DFT results

monoclinic Ti2HfTaC2N2 [C2/m], periodic 2/2 multilayer
functional: r²SCAN
density of states within about 0.4 eV of the Fermi level: 0.332 states/eV per atom

HfTiS4 [P-6m2], 1 + 1 superlattice
functional: LDA
density of states within about 0.4 eV of the Fermi level: 0.457 states/eV per atom

Sr2In2Sn3 [C2/m]
functional: PBEsol
density of states within about 0.4 eV of the Fermi level: 0.406 states/eV per atom

trigonal Zr2Pd4ZnGa intermetallic [P-3m1], periodic 1/1 multilayer
functional: LDA
density of states within about 0.4 eV of the Fermi level: 0.588 states/eV per atom

AlB2-type NbB2 [P6/mmm]
functional: WC
density of states within about 0.4 eV of the Fermi level: 0.342 states/eV per atom

MoCoNi2 [P4/mmm]
functional: PBEsol
density of states within about 0.4 eV of the Fermi level: 1.295 states/eV per atom

RuC [P-6m2]
functional: MS-PBEl
density of states within about 0.4 eV of the Fermi level: 0.595 states/eV per atom

Sc2Ni8ZnAu [P-4m2], 1 + 1 superlattice
functional: r²SCAN
density of states within about 0.4 eV of the Fermi level: 0.812 states/eV per atom